cyclo-C(CH2CH3)CH2CH2CH2CH2CH adsorbed on Ru(0001) / detailed balance with unit sticking on r²SCAN+rVV10//rev-vdW-DF2 (remark: the same calculation in rev-vdW-DF2 missed its lab check on binding energies) / log10 of the desorption rate constant in s⁻¹ (200 °C) -2.9 / log10 of the desorption rate constant in s⁻¹ (300 °C) 0.8 / log10 of the desorption rate constant in s⁻¹ (400 °C) 3.3
CH2CHCCH adsorbed on Mo(111) / detailed balance with unit sticking on optB88-vdW//rev-vdW-DF2 (remark: the same calculation in rev-vdW-DF2 missed its lab check on binding energies) / log10 of the desorption rate constant in s⁻¹ (200 °C) -21.8 / log10 of the desorption rate constant in s⁻¹ (300 °C) -14.6 / log10 of the desorption rate constant in s⁻¹ (400 °C) -9.7
Ni(dmap)2 adsorbed on Si-terminated NiSi2(111), dmap: 1-dimethylamino-2-propoxide / detailed balance with unit sticking on r²SCAN+rVV10//rev-vdW-DF2 (remark: the same calculation in rev-vdW-DF2 missed its lab check on binding energies) / log10 of the desorption rate constant in s⁻¹ (200 °C) 1.2 / log10 of the desorption rate constant in s⁻¹ (300 °C) 4.1 / log10 of the desorption rate constant in s⁻¹ (400 °C) 6.2
Mo2N(001) slab (β phase, Mo/N termination) with MoCl4 adsorbed / detailed balance with unit sticking on rev-vdW-DF2 (remark: this method missed its lab check on binding energies) / log10 of the desorption rate constant in s⁻¹ (200 °C) -42.9 / log10 of the desorption rate constant in s⁻¹ (300 °C) -32.1 / log10 of the desorption rate constant in s⁻¹ (400 °C) -24.6
Al(CH3)2Cl on W(110) / detailed balance with unit sticking on optB88-vdW//rev-vdW-DF2 (remark: the same calculation in rev-vdW-DF2 missed its lab check on binding energies; some starts fell apart, so it may be short-lived) / log10 of the desorption rate constant in s⁻¹ (200 °C) -3.2 / log10 of the desorption rate constant in s⁻¹ (300 °C) 0.4 / log10 of the desorption rate constant in s⁻¹ (400 °C) 3.0
adsorbed SiI3N(CH3)2 on Si-terminated Mo3Si(110) / detailed balance with unit sticking on rev-vdW-DF2 (remark: this method missed its lab check on binding energies; an adsorbate has partly split) / log10 of the desorption rate constant in s⁻¹ (200 °C) 3.4 / log10 of the desorption rate constant in s⁻¹ (300 °C) 6.1 / log10 of the desorption rate constant in s⁻¹ (400 °C) 8.0
Al(EtCp)I2 adsorbed on Al/Co-terminated CoAl(110) / detailed balance with unit sticking on optB88-vdW//rev-vdW-DF2 (remark: the same calculation in rev-vdW-DF2 missed its lab check on binding energies; a bond is so stretched that an adsorbate may be little more than its pieces; some starts fell apart, so it may be short-lived) / log10 of the desorption rate constant in s⁻¹ (200 °C) -21.3 / log10 of the desorption rate constant in s⁻¹ (300 °C) -14.2 / log10 of the desorption rate constant in s⁻¹ (400 °C) -9.2
SiCl2 surface species on NiSi(010) with Ni and Si in the outermost layer (axis lengths b < a < c) / detailed balance with unit sticking on RPBE//rev-vdW-DF2 (remark: the same calculation in rev-vdW-DF2 missed its lab check on binding energies) / log10 of the desorption rate constant in s⁻¹ (200 °C) -2.1 / log10 of the desorption rate constant in s⁻¹ (300 °C) 1.2 / log10 of the desorption rate constant in s⁻¹ (400 °C) 3.5
N2H4 adsorbed on Ir(111) / detailed balance with unit sticking on optB88-vdW//rev-vdW-DF2 (remark: the same calculation in rev-vdW-DF2 missed its lab check on binding energies) / log10 of the desorption rate constant in s⁻¹ (200 °C) 0.6 / log10 of the desorption rate constant in s⁻¹ (300 °C) 3.5 / log10 of the desorption rate constant in s⁻¹ (400 °C) 5.4
SiClF3 on the Si/Ti-terminated C54 TiSi2(131) surface (a < b < c setting) / detailed balance with unit sticking on rev-vdW-DF2 (remark: this method missed its lab check on binding energies) / log10 of the desorption rate constant in s⁻¹ (200 °C) 10.3 / log10 of the desorption rate constant in s⁻¹ (300 °C) 11.2 / log10 of the desorption rate constant in s⁻¹ (400 °C) 11.8
SiH4 adsorbed on Ni-terminated δ-Ni2Si(100) (axes b < a < c) / detailed balance with unit sticking on r²SCAN+rVV10//rev-vdW-DF2 (remark: the same calculation in rev-vdW-DF2 missed its lab check on binding energies) / log10 of the desorption rate constant in s⁻¹ (200 °C) -5.3 / log10 of the desorption rate constant in s⁻¹ (300 °C) -1.7 / log10 of the desorption rate constant in s⁻¹ (400 °C) 0.8
adsorbed NH3 on Si-terminated NbSi2(10-12) / detailed balance with unit sticking on rev-vdW-DF2 (remark: this method missed its lab check on binding energies) / log10 of the desorption rate constant in s⁻¹ (200 °C) 7.4 / log10 of the desorption rate constant in s⁻¹ (300 °C) 8.8 / log10 of the desorption rate constant in s⁻¹ (400 °C) 9.8
atomic Cl adsorbed on Al/Ni-terminated NiAl(110) / detailed balance with unit sticking on optB88-vdW//rev-vdW-DF2 (remark: the same calculation in rev-vdW-DF2 missed its lab check on binding energies) / log10 of the desorption rate constant in s⁻¹ (200 °C) -20.5 / log10 of the desorption rate constant in s⁻¹ (300 °C) -14.5 / log10 of the desorption rate constant in s⁻¹ (400 °C) -10.3
adsorbed AlCp(CH3CH(CH2)CH3)2 on the Al–Rh-terminated (110) surface of RhAl / detailed balance with unit sticking on optB88-vdW//rev-vdW-DF2 (remark: the same calculation in rev-vdW-DF2 missed its lab check on binding energies; some starts fell apart, so it may be short-lived) / log10 of the desorption rate constant in s⁻¹ (200 °C) -6.4 / log10 of the desorption rate constant in s⁻¹ (300 °C) -1.7 / log10 of the desorption rate constant in s⁻¹ (400 °C) 1.5
Mo(C6H6)2 surface species on an MoSi2(112) slab (tetragonal, Si-terminated) / detailed balance with unit sticking on rev-vdW-DF2 (remark: this method missed its lab check on binding energies) / log10 of the desorption rate constant in s⁻¹ (200 °C) 6.6 / log10 of the desorption rate constant in s⁻¹ (300 °C) 8.4 / log10 of the desorption rate constant in s⁻¹ (400 °C) 9.5
HCHO on Co(0001) / detailed balance with unit sticking on r²SCAN+rVV10//rev-vdW-DF2 (remark: the same calculation in rev-vdW-DF2 missed its lab check on binding energies) / log10 of the desorption rate constant in s⁻¹ (200 °C) 3.2 / log10 of the desorption rate constant in s⁻¹ (300 °C) 5.6 / log10 of the desorption rate constant in s⁻¹ (400 °C) 7.3
Al(N(CH3)2)2F adsorbed on Al/Ir-terminated IrAl(110) / detailed balance with unit sticking on optB88-vdW//rev-vdW-DF2 (remark: the same calculation in rev-vdW-DF2 missed its lab check on binding energies) / log10 of the desorption rate constant in s⁻¹ (200 °C) -12.7 / log10 of the desorption rate constant in s⁻¹ (300 °C) -7.0 / log10 of the desorption rate constant in s⁻¹ (400 °C) -3.1
adsorbed Al(CH3)BrCl on Al-terminated Al3Ti(110) / detailed balance with unit sticking on rev-vdW-DF2 (remark: this method missed its lab check on binding energies) / log10 of the desorption rate constant in s⁻¹ (200 °C) -1.4 / log10 of the desorption rate constant in s⁻¹ (300 °C) 1.8 / log10 of the desorption rate constant in s⁻¹ (400 °C) 4.1
CO adsorbed on Si-terminated IrSi(011) (axes b < a < c) / detailed balance with unit sticking on optB88-vdW//rev-vdW-DF2 (remark: the same calculation in rev-vdW-DF2 missed its lab check on binding energies) / log10 of the desorption rate constant in s⁻¹ (200 °C) 1.6 / log10 of the desorption rate constant in s⁻¹ (300 °C) 4.1 / log10 of the desorption rate constant in s⁻¹ (400 °C) 5.9
SiHBr3 bound to the Si-terminated (210) face of TiSi (unit cell with b < c < a) / detailed balance with unit sticking on rev-vdW-DF2 (remark: this method missed its lab check on binding energies; some starts fell apart, so it may be short-lived) / log10 of the desorption rate constant in s⁻¹ (200 °C) -1.8 / log10 of the desorption rate constant in s⁻¹ (300 °C) 1.4 / log10 of the desorption rate constant in s⁻¹ (400 °C) 3.6
Al(C2H5)2I adsorbed on Al-terminated γ-TiAl(110) / detailed balance with unit sticking on optB88-vdW//rev-vdW-DF2 (remark: the same calculation in rev-vdW-DF2 missed its lab check on binding energies; some starts fell apart, so it may be short-lived) / log10 of the desorption rate constant in s⁻¹ (200 °C) 3.3 / log10 of the desorption rate constant in s⁻¹ (300 °C) 5.9 / log10 of the desorption rate constant in s⁻¹ (400 °C) 7.7
SiH4 adsorbed on Cu(111) / detailed balance with unit sticking on r²SCAN+rVV10//rev-vdW-DF2 (remark: the same calculation in rev-vdW-DF2 missed its lab check on binding energies) / log10 of the desorption rate constant in s⁻¹ (200 °C) 8.6 / log10 of the desorption rate constant in s⁻¹ (300 °C) 9.7 / log10 of the desorption rate constant in s⁻¹ (400 °C) 10.5
CH3CH2CH2CH3 on Rh(211) / detailed balance with unit sticking on optB88-vdW//rev-vdW-DF2 (remark: the same calculation in rev-vdW-DF2 missed its lab check on binding energies) / log10 of the desorption rate constant in s⁻¹ (200 °C) 7.4 / log10 of the desorption rate constant in s⁻¹ (300 °C) 8.8 / log10 of the desorption rate constant in s⁻¹ (400 °C) 9.7
H2 surface species on an WSi2(112) slab (tetragonal, Si-terminated) / detailed balance with unit sticking on optB88-vdW//rev-vdW-DF2 (remark: the same calculation in rev-vdW-DF2 missed its lab check on binding energies) / log10 of the desorption rate constant in s⁻¹ (200 °C) 11.1 / log10 of the desorption rate constant in s⁻¹ (300 °C) 11.1 / log10 of the desorption rate constant in s⁻¹ (400 °C) 11.1